compound  case  functional  calculated smallest direct gap [eV]  measured
β-Sn3N4  ε_biax = -1% in the (11-20) plane  LDA  0.676  unstrained Sn3N4 (γ, spinel, Fd-3m): band gap = 1.55 eV